Simulation summary

Within rev-vdW-DF2, CoCp(CO)2 adsorbed on TiN(111), with a full layer of O in the places of the next N, and H on one O in three (coverage 1.08 per nm², intact) (remark: not checked against measurements; an idealized termination) is found to have an adsorbate binding energy E_b (more negative = stronger binding) of -0.84 eV.
cation-deficient wurtzite Al₀.₇₅Sc₀.₂₅N with 2.08% of cation sites vacant to compensate Zr on 6.25% of cation sites ((0001) film, -1% biaxial strain, one Al₃₂Sc₁₂Zr₃N₄₈ SQS) was studied in r²SCAN (remark: the same calculation in r2SCAN+rVV10 missed its lab check), where its k_t^2 equals 16.8 %.
Within scalar-relativistic PBE0, a pair of neutral K and W atoms in vacuum (lowest electronic state found, unrestricted calculation) (remark: unlike r2SCAN's) is found to have a difference between the numbers of majority- and minority-spin electrons at 1 Å of 3.
Within r²SCAN, the intrinsic stacking fault on (111) in a random fcc Cu0.5Pt0.5 alloy (without segregation) (remark: this method missed its lab check) is found to have a fault energy of 140 mJ/m².
Within r²SCAN-D4//ωB97X-D3(BJ), the gas-phase dissociative electron attachment e⁻ + BCl(NEt2) → BCl⁻ + NEt2 (remark: not checked against measurements) is found to have a thermochemical threshold at 0 K of 3.62 eV.
Within r²SCAN+rVV10, monoclinic (P21/c) Hf0.5Zr0.5O2 with Sc on 12.5% of the cation sites and Nb on 12.5% of the cation sites (stress-free, one quasi-random Hf12Zr12Sc4Nb4O64 cell) is found to have a mean Sc charge state from Bader partitioning, positive for electron loss of 2.12 e, a mean Hf charge state from Bader partitioning, positive for electron loss of 2.72 e, a mean Zr charge state from Bader partitioning, positive for electron loss of 2.68 e, a mean Nb charge state from Bader partitioning, positive for electron loss of 2.88 e and a mean O charge state from Bader partitioning, positive for electron loss of -1.33 e.
Cu(Me-amd) adsorbed on Al-terminated θ-CuAl2(001) (Me-amd: N,N'-dimethylacetamidinate) was studied in r²SCAN+rVV10//rev-vdW-DF2 (remark: the same calculation in rev-vdW-DF2 missed its lab check on binding energies; some starts fell apart, so it may be short-lived), where its adsorption free energy in the harmonic approximation at 200 °C and 10 Pa equals -3.24 eV, its adsorption free energy in the harmonic approximation at 300 °C and 10 Pa equals -2.93 eV and its adsorption free energy in the harmonic approximation at 400 °C and 10 Pa equals -2.62 eV.
the process Si(CF₃)Cl₃(g) + e⁻ → Si(CF₃)Cl₂(g) + Cl⁺(g) + 2e⁻ was studied in r²SCAN-D4//ωB97X-D3(BJ) (remark: not checked against measurements), where its thermochemical threshold at 0 K equals 17.64 eV.
The reaction HfCp(NMe2)3 → C11H22HfN3* + H* (by C-H scission; HfCp(NMe2)3 = (cyclopentadienyl)tris(dimethylamido)hafnium) at a full inhibitor layer of butanethiol (bound by BuSH → C4H9* + S* + ½ H2; 2.7 per nm²), less one molecule per cell, on bare W(110) (1.48 nm² cell, gas at 10 Pa) was studied in transition-state theory on optB88-vdW//r²SCAN+rVV10 (remark: not checked against measurements; an unconfirmed saddle; with estimated vibrations), where its activation energy for reaction out of the adsorbed state from the Arrhenius equation at 250 °C equals 0.33 eV, its log k (base 10, k in s⁻¹) for the surface reaction from the adsorbed state at 250 °C equals 9.9, its log10 of the backward rate constant (s⁻¹) at 250 °C equals 3.9 and its log10 of the reaction probability at 250 °C equals -1.1.
Within HSE06 on r²SCAN geometries, a Zn atom (neighbours O at 1.96, 1.98, 2.03 and 2.43 Å; H at 1.68 Å; nearest metal Ga at 2.72 Å; 1.68 Å from the defect) at interstitial H (charge -1; as H on metal; nearest metals Zn at 1.7 Å, Ga at 1.7 Å, Zn at 2.9 Å, Zn at 3.0 Å and In at 3.3 Å) in In-Ga-Zn oxide (amorphous, 1:1:2 metal atomic ratio) (remark: such values missed their lab check; a learned potential made the glass; usually not the lowest form at this charge; includes a lasting rearrangement of the glass) is found to have a C_Q (e²qQ/h) of ⁶⁷Zn of 24.6 MHz and an asymmetry η_Q of the quadrupole coupling tensor of 0.26.
The (V(C) + B(C)) complex in cubic diamond (carbon) (charge -1, spin 1, about C3v symmetry, nucleus: C with 4 C at 1.50 to 1.55 Å, 1.5 Å from the atom with the most spin, mean of 6 alike) was studied in r²SCAN on HSE06 geometries (remark: in a test radical the isotropic part was over 25% off the all-electron value), where its A_iso(¹³C) equals -7.19 MHz and its dipolar part of the ¹³C hyperfine interaction, (A∥ − A_iso)/2 equals 1.08 MHz.
Within r²SCAN+rVV10, the etch step NF3(g) → F (on 1 Al) + 2 F (each on 2 Al) + N (on 2 Al and 2 Ni) (NF3 breaking its N-F bond) on bare NiAl(110) (0.92 nm² cell) is found to have a F-N separation at the saddle point (bond broken in the reaction) of 1.56 Å and a lower bound on the imaginary frequency of the transition state of 303 1/cm.